According to r2SCAN, TiNi9In2 (space group P4/mmm) has an intraband plasma frequency of 2.94 eV, a square root of the mean-square Fermi velocity of 2.15 ×10⁵ m/s, a product of electrical resistivity ρ and carrier mean free path λ of 16.1 ×10⁻¹⁶ Ω m², a smallest intraband plasma frequency of 2.63 eV, a largest principal plasma frequency of 3.08 eV and a ρλ product along the best axis of 14.9 ×10⁻¹⁶ Ω m².

At the r2SCAN level, Sc2Rh4Ga3 (space group C2/m) shows an intraband plasma frequency of 3.37 eV, a square root of the mean-square Fermi velocity of 5.15 ×10⁵ m/s, a product of electrical resistivity ρ and carrier mean free path λ of 23.6 ×10⁻¹⁶ Ω m², a smallest intraband plasma frequency of 3.24 eV, a largest principal plasma frequency of 3.48 eV and a ρλ product along the best axis of 22.8 ×10⁻¹⁶ Ω m².

At the r2SCAN level, Ta3C2 (space group P-3m1) shows an intraband plasma frequency of 2.66 eV, a square root of the mean-square Fermi velocity of 3.54 ×10⁵ m/s, a product of electrical resistivity ρ and carrier mean free path λ of 28.7 ×10⁻¹⁶ Ω m², a smallest intraband plasma frequency of 1.44 eV, a largest principal plasma frequency of 3.09 eV and a ρλ product along the best axis of 21.9 ×10⁻¹⁶ Ω m².

At the r2SCAN level, Pd6In2Sb (space group P-62m) shows an intraband plasma frequency of 4.88 eV, a square root of the mean-square Fermi velocity of 6.75 ×10⁵ m/s, a product of electrical resistivity ρ and carrier mean free path λ of 15.1 ×10⁻¹⁶ Ω m², a smallest intraband plasma frequency of 4.75 eV, a largest principal plasma frequency of 5.12 eV and a ρλ product along the best axis of 12.6 ×10⁻¹⁶ Ω m².

According to r2SCAN, ZnGa7 (space group Fm-3m) has an intraband plasma frequency of 11.05 eV, a square root of the mean-square Fermi velocity of 15.6 ×10⁵ m/s and a product of electrical resistivity ρ and carrier mean free path λ of 6.59 ×10⁻¹⁶ Ω m².

According to r2SCAN, Sc3Pd4Ge4 (space group Immm) has an intraband plasma frequency of 2.90 eV, a square root of the mean-square Fermi velocity of 3.16 ×10⁵ m/s, a product of electrical resistivity ρ and carrier mean free path λ of 21.5 ×10⁻¹⁶ Ω m², a smallest intraband plasma frequency of 2.22 eV, a largest principal plasma frequency of 3.45 eV and a ρλ product along the best axis of 17.4 ×10⁻¹⁶ Ω m².

At the r2SCAN level, Cu6OF11 (space group P1) shows an intraband plasma frequency of 0.32 eV, a square root of the mean-square Fermi velocity of 0.92 ×10⁵ m/s, a product of electrical resistivity ρ and carrier mean free path λ of 537 ×10⁻¹⁶ Ω m², a smallest intraband plasma frequency of 0.06 eV, a largest principal plasma frequency of 0.47 eV and a ρλ product along the best axis of 282 ×10⁻¹⁶ Ω m².

According to r2SCAN, HfCu6Al (space group Pmm2) has an intraband plasma frequency of 4.06 eV, a square root of the mean-square Fermi velocity of 4.70 ×10⁵ m/s, a product of electrical resistivity ρ and carrier mean free path λ of 15.5 ×10⁻¹⁶ Ω m², a smallest intraband plasma frequency of 3.59 eV, a largest principal plasma frequency of 4.30 eV and a ρλ product along the best axis of 13.5 ×10⁻¹⁶ Ω m².

At the r2SCAN level, Gd2Cu2In (space group P4/mbm) shows an intraband plasma frequency of 3.73 eV, a square root of the mean-square Fermi velocity of 4.97 ×10⁵ m/s, a product of electrical resistivity ρ and carrier mean free path λ of 18.5 ×10⁻¹⁶ Ω m², a smallest intraband plasma frequency of 3.02 eV, a largest principal plasma frequency of 4.84 eV and a ρλ product along the best axis of 10.5 ×10⁻¹⁶ Ω m².

At the r2SCAN level, ErIrSi (space group Pnma) shows an intraband plasma frequency of 2.70 eV, a square root of the mean-square Fermi velocity of 3.99 ×10⁵ m/s, a product of electrical resistivity ρ and carrier mean free path λ of 28.2 ×10⁻¹⁶ Ω m², a smallest intraband plasma frequency of 2.21 eV, a largest principal plasma frequency of 3.11 eV and a ρλ product along the best axis of 21.2 ×10⁻¹⁶ Ω m².

According to r2SCAN, La2Pt4Ge3As (space group P-4m2) has an intraband plasma frequency of 4.13 eV, a square root of the mean-square Fermi velocity of 4.57 ×10⁵ m/s, a product of electrical resistivity ρ and carrier mean free path λ of 14.2 ×10⁻¹⁶ Ω m², a smallest intraband plasma frequency of 2.43 eV, a largest principal plasma frequency of 4.76 eV and a ρλ product along the best axis of 11.3 ×10⁻¹⁶ Ω m².

At the r2SCAN level, Ti2Ni2IrPdAl2 (space group P-4m2) shows an intraband plasma frequency of 1.87 eV, a square root of the mean-square Fermi velocity of 1.69 ×10⁵ m/s, a product of electrical resistivity ρ and carrier mean free path λ of 25.9 ×10⁻¹⁶ Ω m², a smallest intraband plasma frequency of 1.78 eV, a largest principal plasma frequency of 2.04 eV and a ρλ product along the best axis of 22.6 ×10⁻¹⁶ Ω m².

According to r2SCAN, La4YIn5 (space group P4/mmm) has an intraband plasma frequency of 2.96 eV, a square root of the mean-square Fermi velocity of 5.00 ×10⁵ m/s, a product of electrical resistivity ρ and carrier mean free path λ of 34.9 ×10⁻¹⁶ Ω m², a smallest intraband plasma frequency of 2.32 eV, a largest principal plasma frequency of 3.23 eV and a ρλ product along the best axis of 29.1 ×10⁻¹⁶ Ω m².

At the r2SCAN level, Ru3Pt5 (space group P4/mmm) shows an intraband plasma frequency of 6.33 eV, a square root of the mean-square Fermi velocity of 4.42 ×10⁵ m/s, a product of electrical resistivity ρ and carrier mean free path λ of 5.91 ×10⁻¹⁶ Ω m², a smallest intraband plasma frequency of 4.74 eV, a largest principal plasma frequency of 6.99 eV and a ρλ product along the best axis of 4.83 ×10⁻¹⁶ Ω m².

At the r2SCAN level, Cu12GaGe3 (space group P4/mmm) shows an intraband plasma frequency of 7.38 eV, a square root of the mean-square Fermi velocity of 9.46 ×10⁵ m/s, a product of electrical resistivity ρ and carrier mean free path λ of 8.83 ×10⁻¹⁶ Ω m², a smallest intraband plasma frequency of 6.47 eV, a largest principal plasma frequency of 7.80 eV and a ρλ product along the best axis of 7.96 ×10⁻¹⁶ Ω m².

At the r2SCAN level, TaNiAl (space group Amm2) shows an intraband plasma frequency of 1.88 eV, a square root of the mean-square Fermi velocity of 1.60 ×10⁵ m/s, a product of electrical resistivity ρ and carrier mean free path λ of 24.1 ×10⁻¹⁶ Ω m², a smallest intraband plasma frequency of 1.30 eV, a largest principal plasma frequency of 2.11 eV and a ρλ product along the best axis of 19.2 ×10⁻¹⁶ Ω m².

At the r2SCAN level, Sc4CoPdCu2 (space group R-3m) shows an intraband plasma frequency of 3.31 eV, a square root of the mean-square Fermi velocity of 3.38 ×10⁵ m/s, a product of electrical resistivity ρ and carrier mean free path λ of 15.9 ×10⁻¹⁶ Ω m², a smallest intraband plasma frequency of 2.70 eV, a largest principal plasma frequency of 3.58 eV and a ρλ product along the best axis of 13.7 ×10⁻¹⁶ Ω m².

At the r2SCAN level, Mg2HfTaN4 (space group P2/m) shows an intraband plasma frequency of 4.28 eV, a square root of the mean-square Fermi velocity of 6.18 ×10⁵ m/s, a product of electrical resistivity ρ and carrier mean free path λ of 17.1 ×10⁻¹⁶ Ω m², a smallest intraband plasma frequency of 3.06 eV, a largest principal plasma frequency of 5.18 eV and a ρλ product along the best axis of 11.9 ×10⁻¹⁶ Ω m².

According to r2SCAN, VFe2Pd9 (space group P4/mmm) has an intraband plasma frequency of 3.40 eV, a square root of the mean-square Fermi velocity of 3.33 ×10⁵ m/s, a product of electrical resistivity ρ and carrier mean free path λ of 16.3 ×10⁻¹⁶ Ω m², a smallest intraband plasma frequency of 2.18 eV, a largest principal plasma frequency of 3.87 eV and a ρλ product along the best axis of 13.1 ×10⁻¹⁶ Ω m².

At the r2SCAN level, YInGaSn (space group Pmmm) shows an intraband plasma frequency of 6.38 eV, a square root of the mean-square Fermi velocity of 9.79 ×10⁵ m/s, a product of electrical resistivity ρ and carrier mean free path λ of 12.8 ×10⁻¹⁶ Ω m², a smallest intraband plasma frequency of 5.81 eV, a largest principal plasma frequency of 6.98 eV and a ρλ product along the best axis of 10.8 ×10⁻¹⁶ Ω m².

At the r²SCAN+rVV10 level, Sn4SbAsTe2 (space group P2/m) shows an intraband plasma frequency of 6.07 eV, a square root of the mean-square Fermi velocity of 8.39 ×10⁵ m/s, a product of electrical resistivity ρ and carrier mean free path λ of 12.1 ×10⁻¹⁶ Ω m², a smallest intraband plasma frequency of 5.66 eV, a largest principal plasma frequency of 6.34 eV and a ρλ product along the best axis of 11.2 ×10⁻¹⁶ Ω m².

According to r2SCAN, YCoSiN (space group P4/nmm) has an intraband plasma frequency of 3.41 eV, a square root of the mean-square Fermi velocity of 3.69 ×10⁵ m/s, a product of electrical resistivity ρ and carrier mean free path λ of 16.9 ×10⁻¹⁶ Ω m², a smallest intraband plasma frequency of 3.40 eV, a largest principal plasma frequency of 3.43 eV and a ρλ product along the best axis of 16.0 ×10⁻¹⁶ Ω m².

According to r2SCAN, Ti2CuSn (space group P4/mmm) has an intraband plasma frequency of 3.28 eV, a square root of the mean-square Fermi velocity of 4.94 ×10⁵ m/s, a product of electrical resistivity ρ and carrier mean free path λ of 24.2 ×10⁻¹⁶ Ω m², a smallest intraband plasma frequency of 1.66 eV, a largest principal plasma frequency of 3.84 eV and a ρλ product along the best axis of 18.8 ×10⁻¹⁶ Ω m².

At the r2SCAN level, CaHfNi2 (space group P4/mmm) shows an intraband plasma frequency of 4.58 eV, a square root of the mean-square Fermi velocity of 4.89 ×10⁵ m/s, a product of electrical resistivity ρ and carrier mean free path λ of 12.0 ×10⁻¹⁶ Ω m², a smallest intraband plasma frequency of 3.93 eV, a largest principal plasma frequency of 4.88 eV and a ρλ product along the best axis of 11.1 ×10⁻¹⁶ Ω m².

According to r2SCAN, Ba2In3Sn (space group Cm) has an intraband plasma frequency of 2.29 eV, a square root of the mean-square Fermi velocity of 4.23 ×10⁵ m/s, a product of electrical resistivity ρ and carrier mean free path λ of 41.3 ×10⁻¹⁶ Ω m², a smallest intraband plasma frequency of 1.85 eV, a largest principal plasma frequency of 2.59 eV and a ρλ product along the best axis of 33.3 ×10⁻¹⁶ Ω m².

According to r2SCAN, V5Si (space group Cmmm) has an intraband plasma frequency of 3.17 eV, a square root of the mean-square Fermi velocity of 2.56 ×10⁵ m/s, a product of electrical resistivity ρ and carrier mean free path λ of 13.8 ×10⁻¹⁶ Ω m², a smallest intraband plasma frequency of 2.70 eV, a largest principal plasma frequency of 3.88 eV and a ρλ product along the best axis of 9.02 ×10⁻¹⁶ Ω m².

According to r2SCAN, Sc6C3S (space group P2_1/m) has an intraband plasma frequency of 1.48 eV, a square root of the mean-square Fermi velocity of 2.12 ×10⁵ m/s, a product of electrical resistivity ρ and carrier mean free path λ of 52.1 ×10⁻¹⁶ Ω m², a smallest intraband plasma frequency of 0.69 eV, a largest principal plasma frequency of 2.25 eV and a ρλ product along the best axis of 25.0 ×10⁻¹⁶ Ω m².

At the r2SCAN level, Ni8Zn2Sn (space group C2/m) shows an intraband plasma frequency of 4.28 eV, a square root of the mean-square Fermi velocity of 3.44 ×10⁵ m/s, a product of electrical resistivity ρ and carrier mean free path λ of 11.5 ×10⁻¹⁶ Ω m², a smallest intraband plasma frequency of 4.12 eV, a largest principal plasma frequency of 4.42 eV and a ρλ product along the best axis of 10.7 ×10⁻¹⁶ Ω m².

At the r2SCAN level, BaYTl2 (space group P4/mmm) shows an intraband plasma frequency of 4.32 eV, a square root of the mean-square Fermi velocity of 6.12 ×10⁵ m/s, a product of electrical resistivity ρ and carrier mean free path λ of 17.3 ×10⁻¹⁶ Ω m², a smallest intraband plasma frequency of 2.96 eV, a largest principal plasma frequency of 4.86 eV and a ρλ product along the best axis of 13.8 ×10⁻¹⁶ Ω m².

According to r2SCAN, CuIn2SeS3 (space group P1) has an intraband plasma frequency of 1.59 eV, a square root of the mean-square Fermi velocity of 2.20 ×10⁵ m/s, a product of electrical resistivity ρ and carrier mean free path λ of 46.5 ×10⁻¹⁶ Ω m², a smallest intraband plasma frequency of 1.43 eV, a largest principal plasma frequency of 1.73 eV and a ρλ product along the best axis of 40.1 ×10⁻¹⁶ Ω m².

At the r²SCAN+rVV10 level, Sn3Bi (space group Immm) shows an intraband plasma frequency of 8.85 eV, a square root of the mean-square Fermi velocity of 13.3 ×10⁵ m/s, a product of electrical resistivity ρ and carrier mean free path λ of 8.71 ×10⁻¹⁶ Ω m², a smallest intraband plasma frequency of 8.66 eV, a largest principal plasma frequency of 9.03 eV and a ρλ product along the best axis of 8.03 ×10⁻¹⁶ Ω m².

According to r2SCAN, Y4InSnO (space group Cmcm) has an intraband plasma frequency of 1.69 eV, a square root of the mean-square Fermi velocity of 2.03 ×10⁵ m/s, a product of electrical resistivity ρ and carrier mean free path λ of 38.5 ×10⁻¹⁶ Ω m², a smallest intraband plasma frequency of 1.54 eV, a largest principal plasma frequency of 1.92 eV and a ρλ product along the best axis of 31.1 ×10⁻¹⁶ Ω m².